Calculations on monoclinic PdTeO4 in P21/c, no. 14 with DFT-r2SCAN yield a shear modulus of 71.4 GPa, a Young's modulus of 187 GPa, a Poisson ratio of 0.31, a density of 6.82 g/cm³, a hydrostatic bulk modulus of 159 GPa and a universal anisotropy index of 2.2.